Calculated properties

BaSnF6 (space group R-3) by r²SCAN -> calculated minimum direct band gap 6.38 eV
Cs3CuSi4 (space group Pmmn) by HSE -> calculated minimum direct band gap 1.70 eV, calculated E_g (with SOC) 1.61 eV, density 3.45 g/cc, energy above the convex hull of competing phases -16 meV per atom